Calculated properties

According to PET-OMat-S (machine-learned potential), SnGeSi<sub>4</sub> (Imm2, orthorhombic) ((001) plane strained biaxially by -2.25%, remaining dimensions unchanged) (remark: without LO-TO splitting) has an ω<sub>max</sub>(Γ) of 477 1/cm.